Simulation summary

## bare Ir(111) surface, surface Ir atom (bonded to H and 9 Ir, and to As of the adsorbate; 0.1 Å above the adsorbate-free surface's top heavy atom; one of 2 alike) beside reacted AsH3 (split into As (on Ir) and 3 × H (on Ir)), coverage 0.98 × 10¹⁴ cm⁻²
RPBE ΔSCF on r2SCAN+rVV10 geometries results
remark: its lab check passed, but had no case like this; other products may be lower
core-level Ir 4f7/2 binding energy (from the Fermi level, calibrated to one measured line): 60.51 eV
core-level Ir 4f7/2 binding-energy shift (relative to the substrate's own line): -0.30 eV